Simulation summary

## ScFe2RuC (P4/mmm)
r2SCAN results
Sc 3d partial density of states at the Fermi level per eV per Sc atom: 0.24
Fe 3d partial density of states at the Fermi level per eV per Fe atom: 0.40
Ru 4d partial density of states at the Fermi level per eV per Ru atom: 0.38
C 2p partial density of states at the Fermi level per eV per C atom: 0.048

## Au6Zn8Ge (R-3)
r2SCAN results
Au 5d partial density of states at the Fermi level per eV per Au atom: 0.053
Zn 3d partial density of states at the Fermi level per eV per Zn atom: 0.005
Ge 4s partial density of states at the Fermi level per eV per Ge atom: 0.047
Ge 4p partial density of states at the Fermi level per eV per Ge atom: 0.48

## Zr6AuGa (Pm-3)
r2SCAN results
Zr 4d partial density of states at the Fermi level per eV per Zr atom: 1.07
Au 5d partial density of states at the Fermi level per eV per Au atom: 0.084
Ga 4s partial density of states at the Fermi level per eV per Ga atom: 0.032
Ga 4p partial density of states at the Fermi level per eV per Ga atom: 0.14

## ZrTi (Pmma)
r2SCAN results
Zr 4d partial density of states at the Fermi level per eV per Zr atom: 0.62
Ti 3d partial density of states at the Fermi level per eV per Ti atom: 1.02

## ordered Ni3Sn0.5Ge0.5 (P-6m2)
r2SCAN results
Ni 3d partial density of states at the Fermi level per eV per Ni atom: 0.56
Sn 5s partial density of states at the Fermi level per eV per Sn atom: 0.048
Sn 5p partial density of states at the Fermi level per eV per Sn atom: 0.19
Ge 4s partial density of states at the Fermi level per eV per Ge atom: 0.043
Ge 4p partial density of states at the Fermi level per eV per Ge atom: 0.25

## Sr5Rh2Sb (I4/mcm)
r2SCAN results
Sr 4d partial density of states at the Fermi level per eV per Sr atom: 0.32
Rh 4d partial density of states at the Fermi level per eV per Rh atom: 0.24
Sb 5s partial density of states at the Fermi level per eV per Sb atom: 0.033
Sb 5p partial density of states at the Fermi level per eV per Sb atom: 0.22

## ScCuAgGa (F-43m)
r2SCAN results
Sc 3d partial density of states at the Fermi level per eV per Sc atom: 0.73
Cu 3d partial density of states at the Fermi level per eV per Cu atom: 0.089
Ag 4d partial density of states at the Fermi level per eV per Ag atom: 0.054
Ga 4s partial density of states at the Fermi level per eV per Ga atom: 0.021
Ga 4p partial density of states at the Fermi level per eV per Ga atom: 0.28

## CrAu5 (Cmmm)
r2SCAN results
Cr 3d partial density of states at the Fermi level per eV per Cr atom: 0.29
Au 5d partial density of states at the Fermi level per eV per Au atom: 0.066

## Ba7Ag4Au (Cm)
r2SCAN results
Ba 5d partial density of states at the Fermi level per eV per Ba atom: 0.78
Ag 4d partial density of states at the Fermi level per eV per Ag atom: 0.017
Au 5d partial density of states at the Fermi level per eV per Au atom: 0.021

## YMgPt2Zn2 (P-3m1)
r2SCAN results
Y 4d partial density of states at the Fermi level per eV per Y atom: 0.54
Pt 5d partial density of states at the Fermi level per eV per Pt atom: 0.15
Zn 3d partial density of states at the Fermi level per eV per Zn atom: 0.007

## Zr2FeGe2 (P4/mbm)
r2SCAN results
Zr 4d partial density of states at the Fermi level per eV per Zr atom: 0.35
Fe 3d partial density of states at the Fermi level per eV per Fe atom: 0.66
Ge 4s partial density of states at the Fermi level per eV per Ge atom: 0.005
Ge 4p partial density of states at the Fermi level per eV per Ge atom: 0.078

## La3Au8In3 (Immm)
r2SCAN results
La 5d partial density of states at the Fermi level per eV per La atom: 0.87
La 4f partial density of states at the Fermi level per eV per La atom: 0.12
Au 5d partial density of states at the Fermi level per eV per Au atom: 0.074
In 5s partial density of states at the Fermi level per eV per In atom: 0.056
In 5p partial density of states at the Fermi level per eV per In atom: 0.56

## Ho3Pt2Ga9 (Immm)
r2SCAN results
Ho 5d partial density of states at the Fermi level per eV per Ho atom: 0.50
Pt 5d partial density of states at the Fermi level per eV per Pt atom: 0.17
Ga 4s partial density of states at the Fermi level per eV per Ga atom: 0.034
Ga 4p partial density of states at the Fermi level per eV per Ga atom: 0.16

## V6IrAl (Amm2)
r2SCAN results
V 3d partial density of states at the Fermi level per eV per V atom: 0.45
Ir 5d partial density of states at the Fermi level per eV per Ir atom: 0.18
Al 3p partial density of states at the Fermi level per eV per Al atom: 0.086

## sodium nitride (Pnma)
r2SCAN results
N 2p partial density of states at the Fermi level per eV per N atom: 0.13

## Sr4RhPt (C2/c)
r2SCAN results
Sr 4d partial density of states at the Fermi level per eV per Sr atom: 0.40
Rh 4d partial density of states at the Fermi level per eV per Rh atom: 0.26
Pt 5d partial density of states at the Fermi level per eV per Pt atom: 0.069

## Hf2Fe3Ga4 (Fmmm)
r2SCAN results
Hf 5d partial density of states at the Fermi level per eV per Hf atom: 0.50
Fe 3d partial density of states at the Fermi level per eV per Fe atom: 0.33
Ga 4s partial density of states at the Fermi level per eV per Ga atom: 0.027
Ga 4p partial density of states at the Fermi level per eV per Ga atom: 0.19

## Nb2WO7F (Cmmm)
r2SCAN+U results
Nb 4d partial density of states at the Fermi level per eV per Nb atom: 0.57
W 5d partial density of states at the Fermi level per eV per W atom: 0.41
O 2p partial density of states at the Fermi level per eV per O atom: 0.033
F 2p partial density of states at the Fermi level per eV per F atom: 0.009

## La2CoZnC (P4/mmm)
r2SCAN results
La 5d partial density of states at the Fermi level per eV per La atom: 0.79
La 4f partial density of states at the Fermi level per eV per La atom: 0.099
Co 3d partial density of states at the Fermi level per eV per Co atom: 0.55
Zn 3d partial density of states at the Fermi level per eV per Zn atom: 0.012
C 2p partial density of states at the Fermi level per eV per C atom: 0.14

## TiPt2Ga2 (Pmmn)
r2SCAN results
Ti 3d partial density of states at the Fermi level per eV per Ti atom: 1.01
Pt 5d partial density of states at the Fermi level per eV per Pt atom: 0.27
Ga 4s partial density of states at the Fermi level per eV per Ga atom: 0.036
Ga 4p partial density of states at the Fermi level per eV per Ga atom: 0.28

## PdPtAu4 (Amm2)
r2SCAN results
Pd 4d partial density of states at the Fermi level per eV per Pd atom: 0.31
Pt 5d partial density of states at the Fermi level per eV per Pt atom: 0.48
Au 5d partial density of states at the Fermi level per eV per Au atom: 0.096

## VFe2Zn (P4/mmm)
r2SCAN results
V 3d partial density of states at the Fermi level per eV per V atom: 0.20
Fe 3d partial density of states at the Fermi level per eV per Fe atom: 0.80
Zn 3d partial density of states at the Fermi level per eV per Zn atom: 0.014

## CeRu4B4 (I41/acd)
r2SCAN results
Ce 5d partial density of states at the Fermi level per eV per Ce atom: 0.066
Ce 4f partial density of states at the Fermi level per eV per Ce atom: 0.19
Ru 4d partial density of states at the Fermi level per eV per Ru atom: 0.16
B 2p partial density of states at the Fermi level per eV per B atom: 0.045

## Y2Rh3Al9 (C2/c)
r2SCAN results
Y 4d partial density of states at the Fermi level per eV per Y atom: 0.64
Rh 4d partial density of states at the Fermi level per eV per Rh atom: 0.28
Al 3p partial density of states at the Fermi level per eV per Al atom: 0.22

## AuCr2Te4 (Fd-3m)
r2SCAN+rVV10 results
Au 5d partial density of states at the Fermi level per eV per Au atom: 0.18
Cr 3d partial density of states at the Fermi level per eV per Cr atom: 0.18
Te 5s partial density of states at the Fermi level per eV per Te atom: 0.005
Te 5p partial density of states at the Fermi level per eV per Te atom: 0.42

## NiSbP (P213)
r2SCAN results
Ni 3d partial density of states at the Fermi level per eV per Ni atom: 0.20
Sb 5s partial density of states at the Fermi level per eV per Sb atom: 0.020
Sb 5p partial density of states at the Fermi level per eV per Sb atom: 0.21
P 3p partial density of states at the Fermi level per eV per P atom: 0.23

## Sr4Ir6O19 (I23)
r2SCAN results
Sr 4d partial density of states at the Fermi level per eV per Sr atom: 0.022
Ir 5d partial density of states at the Fermi level per eV per Ir atom: 0.51
O 2p partial density of states at the Fermi level per eV per O atom: 0.13

## NiAg3Al6 (Pnnm)
r2SCAN results
Ni 3d partial density of states at the Fermi level per eV per Ni atom: 0.27
Ag 4d partial density of states at the Fermi level per eV per Ag atom: 0.039
Al 3p partial density of states at the Fermi level per eV per Al atom: 0.21

## Ni2PdCu3 (R-3m)
r2SCAN results
Ni 3d partial density of states at the Fermi level per eV per Ni atom: 1.23
Pd 4d partial density of states at the Fermi level per eV per Pd atom: 0.35
Cu 3d partial density of states at the Fermi level per eV per Cu atom: 0.17

## AlHf4S8 (F-43m)
r2SCAN results
Al 3p partial density of states at the Fermi level per eV per Al atom: 0.018
Hf 5d partial density of states at the Fermi level per eV per Hf atom: 0.82
S 3p partial density of states at the Fermi level per eV per S atom: 0.077

## SrMgAu2 (R-3m)
r2SCAN results
Sr 4d partial density of states at the Fermi level per eV per Sr atom: 0.51
Au 5d partial density of states at the Fermi level per eV per Au atom: 0.039

## Ni8GaGe2 (C2/m)
r2SCAN results
Ni 3d partial density of states at the Fermi level per eV per Ni atom: 0.79
Ga 4s partial density of states at the Fermi level per eV per Ga atom: 0.064
Ga 4p partial density of states at the Fermi level per eV per Ga atom: 0.25
Ge 4s partial density of states at the Fermi level per eV per Ge atom: 0.081
Ge 4p partial density of states at the Fermi level per eV per Ge atom: 0.28